Simulation summary

clean Cu(111) vs. SiOCH modelled as methylated a-SiO2 with 2.8 Si-CH3/nm² and 1.4 OH/nm², initial uptake of dicarbonyl(cyclopentadienyl)(ethyl)ruthenium after the inhibitor (dimethylamino)trimethylsilane (100 Pa; a layer with a one-molecule gap in each cell wherever it stays, which leaves SiOCH with none), at 10 Pa precursor by transition-state theory on optB88-vdW//r2SCAN+rVV10 (no better than guessing on published processes) (remark: r2SCAN+rVV10 missed its lab check on sticking probabilities; first steps on ideal surfaces, not a film's selectivity; one patch of a glass that a learned potential made; the limits are for a further step that takes 1 s or no time; the slab may have a lower form; this approach missed its lab check on selectivity; uptake on Cu(111) may be too low) -> lower bound on the orders of magnitude by which uptake is faster on Cu(111) than on SiOCH at 150 °C 3.3, lower bound on the orders of magnitude by which uptake is faster on Cu(111) than on SiOCH at 250 °C 1.6, lower bound on the orders of magnitude by which uptake is faster on Cu(111) than on SiOCH at 350 °C -0.7, upper bound for the uptake rate on Cu(111) relative to that on SiOCH, as log10, at 150 °C 8.2, upper bound for the uptake rate on Cu(111) relative to that on SiOCH, as log10, at 250 °C 5.6, upper bound for the uptake rate on Cu(111) relative to that on SiOCH, as log10, at 350 °C 4.0